First-principles data

Formula	System	Method	Remark	Excess stress per face along the cell's 7.11 Å edge (positive if tensile) [N/m]	Excess stress per face perpendicular to the cell's 7.11 Å edge (positive if tensile) [N/m]	Magnitude of the shear excess stress per face along the cell's 7.11 Å edge [N/m]
polar o-phase (Pca21) HfO$_{2}$ (111) film with 5 layers of metal ions and vacuum on both sides	c as the polar axis, uptake of 2 H$_{2}$O per surface in a 45 Å² cell	r2SCAN+rVV10	not checked against measurements; includes the effect of the field from its faces' net charge	0.56	0.40	0.54